When a cubic AlN (100) slab model (rock salt, Fm-3m, 8 cation layers, no substrate) ((2×2) cell, 3 H2O(ads)/32 Å² on each side) is calculated with r2SCAN+rVV10 (remark: not checked against measurements; it may have no barrier to the lower form; only metastable), the cation Bader charge averaged over cation layer 1 on both sides (layer 1 = outermost) is 2.47 e, the cation Bader charge averaged over cation layer 2 on both sides (layer 1 = outermost) is 2.47 e, the cation Bader charge averaged over cation layer 3 on both sides (layer 1 = outermost) is 2.47 e and the cation Bader charge averaged over cation layer 4 on both sides (layer 1 = outermost) is 2.47 e. When a free-standing (211) film of 5 cation layers cut from antipolar orthorhombic (Pbca) ZrO2 (indexed on a 10.1 × 5.3 × 5.1 Å cell, with 3 HF taken up on each face per 91 Å² cell) is calculated with r2SCAN+rVV10 (remark: not checked against measurements), the cation Bader charge averaged over cation layer 1 on both sides (layer 1 = outermost) is 2.68 e, the cation Bader charge averaged over cation layer 2 on both sides (layer 1 = outermost) is 2.68 e and the cation Bader charge averaged over cation layer 3 on both sides (layer 1 = outermost) is 2.68 e. We ran r2SCAN+rVV10 on an unsupported slab model of β-Ga2O3(-201) built from 6 cation layers of the C2/m crystal (indexed on a 12.2 × 3.0 × 5.8 Å cell, 2×1 supercell, 2 extra O per face bound as peroxide, per 45 Å² cell) (remark: not checked against measurements) and found that its cation Bader charge averaged over cation layer 1 on both sides (layer 1 = outermost) is 1.94 e, its cation Bader charge averaged over cation layer 2 on both sides (layer 1 = outermost) is 1.93 e and its cation Bader charge averaged over cation layer 3 on both sides (layer 1 = outermost) is 1.95 e.